Computed values

crystal, symmetry, method, result
Li2MgH4, Imma, r2SCAN+rVV10, ρ 1.03 g/cm^3; ΔE vs. competing phases 16 meV/atom; cohesive energy Ec 2.43 eV atom⁻¹
RuCuBe2, "Fm-3m, #225", r2SCAN meta-GGA, ρ 7.61 g/cm^3; cohesive energy Ec 4.70 eV atom⁻¹; total DOS at the Fermi energy 0.26 per eV per atom
LiScTe2, "R-3m, #166", r2SCAN+rVV10, ρ 4.95 g/cm^3; ΔE vs. competing phases 16 meV/atom; cohesive energy Ec 4.09 eV atom⁻¹
Pt4Zn3Ge5, "P-43m, #215", r2SCAN meta-GGA, ρ 10.55 g/cm^3; ΔE vs. competing phases 29 meV/atom; cohesive energy Ec 4.25 eV atom⁻¹; total DOS at the Fermi energy 0.37 per eV per atom
ordered BiI0.5Br0.5, "C2/m, #12", r2SCAN+D3, ρ 6.92 g/cm^3
Li2InBr3, Cmcm, r2SCAN+rVV10, ρ 4.18 g/cm^3; cohesive energy Ec 3.08 eV atom⁻¹
Li3Cu3P2, "R3m, #160", DFT (PBE), ρ 4.71 g/cm^3; ΔE vs. competing phases 101 meV/atom; cohesive energy Ec 3.15 eV atom⁻¹; total DOS at the Fermi energy 0.02 per eV per atom
TlAu(SeO4)2, "C2/m, #12", r2SCAN+rVV10, ρ 6.39 g/cm^3; ΔE vs. competing phases 26 meV/atom; cohesive energy Ec 3.49 eV atom⁻¹